SiO2 on 4H-SiC(0001) and (000-1) (model 3), interstitial C (charge -1; spin moment 1 μB; 0.4 Å into the amorphous SiO2 from the interface at the C face (000-1) of 4H-SiC; nearest its centre are C at 0.0 Å, O at 1.4 Å and C at 1.4 Å) in a stack by PBEsol on HSE06 geometries (remark: atoms' shifts narrowly missed their lab check; one small model of the interface; a lower structure may be missing) => defect-induced C 1s BE shift without final-state effects (mean of 2 atoms 3.1 Å from the defect center) -0.46 eV
amorphous SiO2 functionalized with 4.1 Si-CH3 groups per square nanometer, reaction SiMe3(NMe2) → SiMe3* + NMe2* (opening one of the surface's Si-O bonds; SiMe3(NMe2) = (dimethylamino)trimethylsilane), supercell area 1.45 nm², p_gas = 10 Pa by transition-state theory on optB88-vdW//r2SCAN+rVV10 (remark: r2SCAN+rVV10 missed its lab check on sticking probabilities; a higher saddle may lie on the way; an unconfirmed saddle; may include the release of crowding strain; one patch of a glass that a learned potential made; the product can fall back, so it assumes a further step that takes 1 s; the slab may have a lower form; with estimated vibrations) => log10 of net reaction events per site per second at 150 °C, disregarding competing reactions -23.9, log10 of net reaction events per site per second at 250 °C, disregarding competing reactions -22.2, log10 of net reaction events per site per second at 350 °C, disregarding competing reactions -21.1, log10 of net reaction events per site per second at 450 °C, disregarding competing reactions -20.2
regular O atom near the a-HfO2/a-InGaZn4O7 interface, 1.8 Å into the amorphous HfO2 from interface 1, total charge +1, reaction: O-H → H on another O, sought towards the channel's middle by HSE06 + transition-state theory with a kT/h prefactor (remark: one path at one site in one model; not checked against measurements) => log10 of the forward rate constant (s⁻¹) from the ZPE-corrected barrier at 125 °C 9.1, log10 of the forward rate constant (s⁻¹) from the ZPE-corrected barrier at 400 °C 10.9, log10 of the backward rate constant in s⁻¹, including ZPE correction, at 125 °C 8.6, log10 of the backward rate constant in s⁻¹, including ZPE correction, at 400 °C 10.6
amorphous InGaZnO_x (In/Ga/Zn molar ratio 1/3/2), O atom (bonded to 1 In, 1 Ga and 1 Zn at 1.80 to 2.11 Å), defect-free quenched configuration #3 by HSE06 on r2SCAN geometries (remark: such values missed their lab check; a learned potential made the glass) => ¹⁷O NMR quadrupolar coupling parameter C_Q 5.37 MHz
subsurface interstitial H under the Si-terminated NiSi2(111) surface, the most weakly bound atom of an adsorbed layer of 9.8 H atoms/nm² (5 per cell), with the others left on the surface, most stable site up to 2.58 Å deep by r2SCAN+rVV10 on rescaled rev-vdW-DF2 geometries (remark: the same calculation in rev-vdW-DF2 missed its lab check on pure metals) => energy referenced to hydrogen adsorbed on the surface 1.21 eV
Hf0.5Zr0.5O2 (monoclinic, P21/c), epitaxial constraint: polar phase (001), biaxial strain +1%, orientation of lowest energy for this phase, 1 SQS, Hf16Zr16O64 by r2SCAN+rVV10 => cell angle beta 99.0 degrees, volume/cation 34.79 Å^3, mean in-plane stress (tensile positive) 3.6 GPa
SiO2 on the polar faces of Al0.25Ga0.75N, mean line of the regular Al atoms inside the Al0.25Ga0.75N in a stack by HSE06 ΔSCF (remark: one small model of the interface) => E_B(Al 2p) vs. Al0.25Ga0.75N VBM, calibrated on one measured line 71.51 eV
monoclinic ZrO2, Si_Zr, total magnetic moment 0 μB for q = 0 and 1 μB for q = -1, metastable configuration at q = 0 by r²SCAN => generalized coordinate change ΔQ, charge states 0/-1 5.38 amu^½ Å, maximum ionic displacement between the 0 and -1 charge states 0.54 Å